At the DFT-PBEsol level, a single Ru adatom on Cu(100) with W in a quarter of its top layer (remark: the same calculation in r2SCAN+rVV10 missed its lab check on metal adatoms; a lower site may have been missed; the adatom is metastable, as it's lower once it enters or rearranges the surface; the adatom is partly embedded, or the surface buckles under it; the added element's arrangement is assumed) shows an energy of adsorption from the free atom (negative for stable adsorption) of -7.561 eV. At the r2SCAN+rVV10 level, a single C adatom on Ag(100) (remark: not checked against measurements) shows an energy of adsorption from the free atom (negative for stable adsorption) of -4.116 eV.